DyOF (R-3m)
functional: GGA-PBEsol
density of states within about 0.2 eV of the Fermi energy: 2.409 states/eV per atom
spin polarization near the Fermi level: -100 %
maximum local spin moment: 4.841 Bohr magnetons

Ce2Ru2Al, (010) surface slab, about 10 Å thick, with Lu for the outermost Ce
functional: LDA
remark: doubtful: the cells may differ in a second way, such as a distortion that only some of them made, so their differences needn't come from the stated change
density of states within about 0.2 eV of the Fermi energy: 1.048 states/eV per atom

Mg2Zr2Zn, (001) film, about 10 Å thick (on the ordered crystal's own axes), with Hg for the outermost Mg
functional: GGA-PBEsol
density of states within about 0.2 eV of the Fermi energy: 0.680 states/eV per atom

ordered Mg0.5Zn0.5Sc (P4/mmm)
functional: HSE06
density of states within about 0.2 eV of the Fermi energy: 0.677 states/eV per atom

Y3Ru2Au(110) (P4/mmm), 4.8 Å film
functional: HSE06
remark: doubtful
density of states within about 0.2 eV of the Fermi energy: 0.490 states/eV per atom

LaPtAs(11-20) (P-6m2), 8.7 Å film
functional: N12
density of states within about 0.2 eV of the Fermi energy: 0.433 states/eV per atom

Np2Pt2In (P4/mbm)
functional: r²SCAN
remark: not the ground state
density of states within about 0.2 eV of the Fermi energy: 0.899 states/eV per atom
spin polarization near the Fermi level: 45.62 %
maximum local spin moment: 3.652 Bohr magnetons

HfTaS2Se2 (Cm), ultrathin sheet, 1 layer
functional: OFR2
density of states within about 0.2 eV of the Fermi energy: 0.388 states/eV per atom

alpha-Hf(0001), 12.5 Å film
functional: GGA-PBEsol
density of states within about 0.2 eV of the Fermi energy: 1.082 states/eV per atom

Ti3MoC3(001) (Cmcm), 10.7 Å film
functional: HSE06
density of states within about 0.2 eV of the Fermi energy: 0.239 states/eV per atom

ScNbRuRh(110) (F-43m), 6.7 Å film
functional: GGA-PBEsol
density of states within about 0.2 eV of the Fermi energy: 0.762 states/eV per atom

LaNbPO(100) (P4/nmm), 6.0 Å film
functional: HISS
density of states within about 0.2 eV of the Fermi energy: 0.421 states/eV per atom

IrRhCoAl3(110) (P4mm), 4.2 Å film
functional: PBEsol+SOC
remark: doubtful
density of states within about 0.2 eV of the Fermi energy: 1.010 states/eV per atom

Pd2Au2Cu(110) (C2/m), 14.1 Å film
functional: HSE06
density of states within about 0.2 eV of the Fermi energy: 0.250 states/eV per atom

Ag4Cu5, (001) surface slab, about 12 Å thick ({531} on the underlying cubic axes), with Rh for the outermost Ag
functional: HSE03
density of states within about 0.2 eV of the Fermi energy: 0.316 states/eV per atom

HfZrBi(100) (Pnma), 11.2 Å film
functional: BLYP
density of states within about 0.2 eV of the Fermi energy: 0.897 states/eV per atom

Mg5Au6Ga(001) (Immm), 20.8 Å film
functional: MVS
density of states within about 0.2 eV of the Fermi energy: 0.243 states/eV per atom

La2BiTe (I41/amd), (001) surface, 9.7 Å film
functional: r²SCAN
remark: doubtful
density of states within about 0.2 eV of the Fermi energy: 0.420 states/eV per atom

RhPt4 (R-3m), (10-11) surface, 7.1 Å film
functional: GGA-PBEsol
density of states within about 0.2 eV of the Fermi energy: 1.719 states/eV per atom

Ru2CoAl3 (P4/mmm)
functional: r²SCAN+SOC
density of states within about 0.2 eV of the Fermi energy: 0.597 states/eV per atom

ZrNbMn2 (Fm-3m)
functional: r²SCAN
density of states within about 0.2 eV of the Fermi energy: 0.628 states/eV per atom
⟨vF⟩: 4.603 10⁵ m/s
spin polarization near the Fermi level: -52.25 %
maximum local spin moment: 0.660 Bohr magnetons

SrPdCuGe2 (I-4m2)
functional: BEEF-vdW
density of states within about 0.2 eV of the Fermi energy: 0.477 states/eV per atom

rocksalt ThC(001) (Fm-3m), 7.9 Å film
functional: GGA-PBEsol
density of states within about 0.2 eV of the Fermi energy: 0.467 states/eV per atom

Mg3Hf2TiN6, (100) surface slab, about 13 Å thick (on the ordered crystal's own axes), with Mn for the outermost Mg
functional: r²SCAN
density of states within about 0.2 eV of the Fermi energy: 0.193 states/eV per atom
spin polarization near the Fermi level: 30.03 %
maximum local spin moment: 4.064 Bohr magnetons

MgLaSn (P4/nmm), (100) surface, 4.6 Å film
functional: r²SCAN
density of states within about 0.2 eV of the Fermi energy: 0.926 states/eV per atom

Cu5In(10-10) (P-62m), 11.9 Å film
functional: HISS
remark: doubtful
density of states within about 0.2 eV of the Fermi energy: 0.299 states/eV per atom

Co2NiAl (I-4m2), (100) surface, 3.6 Å film
functional: HSE06
density of states within about 0.2 eV of the Fermi energy: 0.234 states/eV per atom
spin polarization near the Fermi level: 42.95 %
maximum local spin moment: 2.069 Bohr magnetons

perovskite SrIrO3(100) (Pnma), 11.2 Å film
functional: GGA-PBEsol
remark: doubtful: the cells may differ in a second way, such as a distortion that only some of them made, so their differences needn't come from the stated change
density of states within about 0.2 eV of the Fermi energy: 0.773 states/eV per atom

NbMo6(0001) (R-3m), 19.1 Å film
functional: GGA-PBEsol
density of states within about 0.2 eV of the Fermi energy: 0.695 states/eV per atom

CsAgBiCl6(100) (C2), 10.7 Å film
functional: HSEsol
remark: doubtful: the average over energy may be far from the value at the Fermi level itself, and can even change the other way
density of states within about 0.2 eV of the Fermi energy: 0.411 states/eV per atom

Ba3Zn2Ge4(001) (C2/m), 8.9 Å film
functional: GGA-PBEsol
density of states within about 0.2 eV of the Fermi energy: 0.514 states/eV per atom

Y5Te (P4/mmm)
functional: LDA
density of states within about 0.2 eV of the Fermi energy: 1.496 states/eV per atom